First-principles data

Task: estimate the DFT-r2SCAN result for La2Cu2Al (Immm).
Answer: mass density 6.38 g/cm³, E_hull (compound itself excluded from the hull) 9 meV/atom, cohesive energy 4.14 eV/atom and DOS(EF) 1.00 per eV per atom

Q: What does DFT-r2SCAN give for ScTe5 (P21/c, monoclinic)?
A: The mass density is 4.90 g/cm³, the E_hull (compound itself excluded from the hull) is 132 meV/atom and the cohesive energy is 3.03 eV/atom.

Task: estimate the r²SCAN+U result for AuAsO4 (C2/c).
Answer: mass density 6.06 g/cm³ and E_hull (compound itself excluded from the hull) -45 meV/atom

Q: What does DFT-r2SCAN give for GdPt3 (Pm-3m, cubic)?
A: The mass density is 17.64 g/cm³, the E_hull (compound itself excluded from the hull) is -24 meV/atom, the cohesive energy is 6.27 eV/atom and the DOS(EF) is 0.69 per eV per atom.

Q: What does r²SCAN+rVV10 give for SrMg2P2 (P-3m1, trigonal)?
A: The mass density is 2.87 g/cm³, the E_hull (compound itself excluded from the hull) is -131 meV/atom and the cohesive energy is 3.70 eV/atom.

Q: What does DFT-r2SCAN give for Nb5GaSb2 (I4/mcm, tetragonal)?
A: The mass density is 8.84 g/cm³, the E_hull (compound itself excluded from the hull) is 9 meV/atom, the cohesive energy is 5.40 eV/atom and the DOS(EF) is 0.45 per eV per atom.

Q: What does r²SCAN+U give for Zn2Pd3O8 (C2/m, monoclinic)?
A: The mass density is 6.57 g/cm³ and the E_hull (compound itself excluded from the hull) is 17 meV/atom.

Q: What does DFT-r2SCAN give for Zr3N4 (Pnma)?
A: The mass density is 6.30 g/cm³, the E_hull (compound itself excluded from the hull) is -28 meV/atom and the cohesive energy is 6.98 eV/atom.
In experiments on Zr3N4 (phase not stated), the density is 5.9 g/cm³.

Q: What does DFT-r2SCAN give for Nb2Pd (I4/mmm, tetragonal)?
A: The mass density is 9.39 g/cm³, the E_hull (compound itself excluded from the hull) is 234 meV/atom, the cohesive energy is 5.67 eV/atom and the DOS(EF) is 1.358 per eV per atom.

Task: estimate the r²SCAN+rVV10 result for HfBeSi (P63/mmc, hexagonal).
Answer: mass density 8.57 g/cm³, E_hull (compound itself excluded from the hull) -88 meV/atom, cohesive energy 5.83 eV/atom and DOS(EF) 0.12 per eV per atom

Task: estimate the r²SCAN+rVV10 result for perovskite dysprosium orthogallate.
Answer: mass density 8.54 g/cm³ and E_hull (compound itself excluded from the hull) 11 meV/atom

Task: estimate the r²SCAN+rVV10 result for Ca3Au2Bi (P-3m1, trigonal).
Answer: mass density 7.78 g/cm³, E_hull (compound itself excluded from the hull) 58 meV/atom, cohesive energy 3.66 eV/atom and DOS(EF) 0.28 per eV per atom

Q: What does DFT-r2SCAN give for BiRuO4 (P21/c, monoclinic)?
A: The mass density is 8.21 g/cm³, the E_hull (compound itself excluded from the hull) is -19 meV/atom and the cohesive energy is 4.52 eV/atom.

Q: What does r²SCAN+rVV10 give for PbLu2S4 (Pnma, orthorhombic)?
A: The mass density is 6.97 g/cm³, the E_hull (compound itself excluded from the hull) is -20 meV/atom and the cohesive energy is 5.37 eV/atom.
As measured, PbLu2S4 (phase not stated) has a density of 6.964 g/cm³ (orthorhombic, X-ray density).

Q: What does r²SCAN+U give for CoAs2O6 (P-31m, trigonal)?
A: The mass density is 5.66 g/cm³ and the E_hull (compound itself excluded from the hull) is -58 meV/atom.

Task: estimate the r²SCAN+rVV10 result for Sr2CaSb2 (Ibam).
Answer: mass density 4.04 g/cm³, E_hull (compound itself excluded from the hull) 60 meV/atom and cohesive energy 3.53 eV/atom

Q: What does vdW-DF-cx give for MoGe2 (Pnma)?
A: The mass density is 8.58 g/cm³, the E_hull (compound itself excluded from the hull) is -122 meV/atom and the DOS(EF) is 0.13 per eV per atom.
Measurements on MoGe2 (β, MoSi2 type, I4/mmm) find a density of 8.91 g/cm³ (X-ray).

Task: estimate the DFT-r2SCAN result for BaSr (Cmmm, orthorhombic).
Answer: mass density 3.03 g/cm³, E_hull (compound itself excluded from the hull) 3 meV/atom, cohesive energy 1.93 eV/atom and DOS(EF) 0.67 per eV per atom

Task: estimate the DFT-r2SCAN result for MgNi4Zn8 (I4/mmm, tetragonal).
Answer: mass density 7.47 g/cm³, E_hull (compound itself excluded from the hull) 16 meV/atom, cohesive energy 2.68 eV/atom and DOS(EF) 0.38 per eV per atom

Q: What does DFT-r2SCAN give for Sc2Se2S (Fddd, orthorhombic)?
A: The mass density is 4.01 g/cm³, the E_hull (compound itself excluded from the hull) is 5 meV/atom and the cohesive energy is 5.25 eV/atom.

Q: What does DFT-r2SCAN give for Mo2C (P-31m)?
A: The mass density is 9.07 g/cm³, the E_hull (compound itself excluded from the hull) is 19 meV/atom, the cohesive energy is 6.40 eV/atom and the DOS(EF) is 0.64 per eV per atom.
As measured, Mo2C (hexagonal close-packed, P63/mmc) has a density of 9.2 g/cm³ (X-ray density). As measured, Mo2C (β, hexagonal, P63/mmc) has a cohesive energy of 7.18 eV per atom (atomization energy from thermochemical data at 298 K).

Q: What does r²SCAN+rVV10 give for pyrochlore yttrium dititanate?
A: The mass density is 5.01 g/cm³, the E_hull (compound itself excluded from the hull) is 9 meV/atom and the cohesive energy is 7.21 eV/atom.
In experiments on Y2Ti2O7 (Fd-3m), the density is 5.03 g/cm³.

Task: estimate the DFT-r2SCAN result for GdCdGa (P-62m, hexagonal).
Answer: mass density 8.36 g/cm³, E_hull (compound itself excluded from the hull) -15 meV/atom, cohesive energy 3.22 eV/atom and DOS(EF) 0.12 per eV per atom

Q: What does DFT-r2SCAN give for SrAg6Sn2 (P4/mmm, tetragonal)?
A: The mass density is 8.13 g/cm³, the E_hull (compound itself excluded from the hull) is 37 meV/atom, the cohesive energy is 3.01 eV/atom and the DOS(EF) is 0.27 per eV per atom.